{"compound": "monoclinic HgSrBa2O4", "space_group": "P2/m, #10", "method": "LDA+U", "remark": "doubtful", "hole effective mass (harmonic mean over directions) [mₑ]": 0.857}
{"compound": "hexagonal InNaAsH", "space_group": "P63mc, #186", "method": "r2SCAN meta-GGA", "hole effective mass (harmonic mean over directions) [mₑ]": 0.965, "arithmetic mean of the Voigt and Reuss shear moduli [GPa]": 20.78, "E_Hill [GPa]": 51.01, "elastic constant C11 [GPa]": 83.29, "elastic constant C12 [GPa]": 26.56}